Crystal & Case & Method & Remark & Core-level Hf 4f7/2 binding energy (from the vacuum level of the adsorbate-free surface, calibrated to one measured line) [eV] \\
\hline
hydroxylated monoclinic HfO$_{2}$(-111) surface (2.3 terminal OH/nm², 2.3 bridging OH/nm²) & surface Hf atom (bonded to 7 O, and to Br of the adsorbate; 2.2 Å below the adsorbate-free surface's top heavy atom; one of 2 alike) beside intact adsorbed SiBr4, at a coverage of 0.76/nm² & PBEsol ΔSCF on r2SCAN+rVV10 geometries & its lab check passed, but had no case like this; partly dissociated, with a bond stretched by over 18%; its calibration, in a metal, may not carry over; at best metastable, as a reacted form is lower; less sure for a transition metal in a compound & 21.09 \\